Calculated properties

Formula, Space group, System, Method, Remark, Result
Ni3Sn2Sb2, Cm, -, GGA-PBEsol, -, mean atomic volume 17.8 Å³ per atom
rhombohedral BTO, -, (10-10)-plane biaxial strain: +0.8%, CHGNet 0.3.0+D3(BJ) (machine-learned potential), -, frequency of the lowest Γ-point optical mode (negative values denote imaginary frequencies) 136.8 1/cm
Sn4Ni3, No. 12, (001)-plane biaxial strain: +1.5%, SevenNet-0 (machine-learned potential), -, strain energy per atom 2.372 meV atom⁻¹; average in-plane stress (tensile positive) 1.404 GPa
GeSiO4, Imm2, -, PET-OMat-S (machine-learned potential), -, mean atomic volume 19.2 Å³ per atom
Li2TaNbO6, R3, -1.2% biaxial strain in the (0001) plane, PBE0@PBE, -, calculated bandgap energy 6.68 eV
stannite Cu2MnSnS4, I-42m, +1.5% biaxial strain in the (001) plane, PET-OMat-S (machine-learned potential), -, mean atomic volume 20.8 Å³ per atom
Sb2OSe2, P4/nmm, -, DFT-LDA, without LO-TO splitting, top zone-centre optical mode 416 1/cm
Ba2SbI, No. 156, same cell size and shape as Pb2SbI, GGA-PBE, -, calculated lowest direct band-gap energy E_dir 0.997 eV
Hf2AlKO6, No. 38, -, GGA-PBE, -, directionally averaged hole effective mass (harmonic mean) 1.984 mₑ
Pd4PtFe3, No. 123, -, EAM (force field), -, elastic tensor component C44 90.80 GPa; Voigt-Reuss-Hill Poisson ratio ν_VRH 0.352; aggregate compressional wave velocity VP 4.712 km/s; polycrystalline shear wave velocity 2.253 km/s; elastic Debye temperature θD 316.3 K
ZrBaTe6, No. 38, (001)-plane biaxial strain: -0.75%, PBE+D3(BJ), doubtful, mean density of states in a window of roughly ±0.2 eV centred on EF 0.343 states/eV per atom
MgBaC2O6, No. 166, -, GGA-PBE, -, me* 0.96 mₑ
NiLiO6Cl, No. 149, (11-20)-plane biaxial strain: +1%, GGA-PBE, -, directionally averaged hole effective mass (harmonic mean) 4.211 mₑ; strain energy per atom 0.677 meV atom⁻¹; average in-plane stress (tensile positive) 1.567 GPa
TiHfSr2O6, No. 38, (001)-plane biaxial strain: +3%, DFT-LDA, doubtful, directionally averaged hole effective mass (harmonic mean) 1.504 mₑ
KF, Fm-3m, at 5 GPa, GGA-PBEsol, doubtful, directionally averaged hole effective mass (harmonic mean) 2.311 mₑ
ordered Ta0.25Nb0.75S2, No. 10, -, r2SCAN meta-GGA, -, mean density of states in a window of roughly ±0.4 eV centred on EF 0.459 states/eV per atom
elpasolite CLLC, No. 225, -, GGA-PBEsol, -, frequency of the lowest Γ-point optical mode (negative values denote imaginary frequencies) 15.43 1/cm
Sb2Te3, -, sheet, HSE06 hybrid DFT, -, calculated lowest direct band-gap energy E_dir 1.235 eV
ordered Hf0.75Zr0.25O2, No. 65, -, GGA-PBEsol, -, density ρ 9.837 g/cm³; nearest-neighbor distance averaged over all atoms 2.174 Å; lattice constant a 7.116 Å; lattice parameter b 10.06 Å; cell parameter along the c axis 3.558 Å; mean bond length between the Zr site and its 8 nearest neighbours 2.189 Å
In3Ni, No. 123, -, GGA-PBE, -, formation energy 0.00 eV/atom
ZrVCSi, R3m, -, r2SCAN meta-GGA, -, lattice constant a 3.143 Å; cell parameter along the c axis 19.50 Å; density ρ 5.442 g/cm³; nearest-neighbor distance averaged over all atoms 2.259 Å
WTaTe4, No. 187, -, rev-vdW-DF2, -, lattice constant a 3.604 Å; cell parameter along the c axis 13.96 Å; density ρ 9.251 g/cm³; nearest-neighbor distance averaged over all atoms 2.770 Å; smallest first-neighbour distance of tungsten 2.749 Å; maximum first-shell bond length around tungsten 2.749 Å
WTiO4, Cmmm, -, GGA-PBE, -, mean density of states in a window of roughly ±0.2 eV centred on EF 0.627 states/eV per atom
MgCaTe4, No. 14, -, PBE0@PBE, -, calculated bandgap energy 2.77 eV
WCs2I6, No. 225, -, GGA-PBEsol, -, incompressibility 13 GPa
Co2Ir2NiCu3, P1, +1.6% biaxial strain in the (001) plane, LAK, -, calculated bandgap energy 0.00 eV
Cu6TeSe5, P3m1, +1% biaxial strain in the (0001) plane, GGA-PBE, -, mean atomic volume 21.4 Å³ per atom
ordered Hg0.25Zn0.75O, No. 156, -, AM05, -, mean atomic volume 13.1 Å³ per atom
FeMnSr2O6, No. 225, -, GGA-PBEsol, -, maximum site-projected spin moment 2.994 μ_B
T1-phase sodium niobium oxide, No. 63, (001)-plane biaxial strain: -1.5%, PET-MAD-S 1.6 (machine-learned potential), -, strain energy per atom 5.021 meV atom⁻¹; average in-plane stress (tensile positive) -4.521 GPa
Ga2Al3As5, I-4m2, -1.6% biaxial strain in the (001) plane, GGA-PBE, -, relative change in the (001) interplanar spacing 1.434 %
wurtzite boron phosphide, -, (0001)-plane biaxial strain: +0.5%, r2SCAN meta-GGA, -, relative change in the (0001) interplanar spacing -0.039 %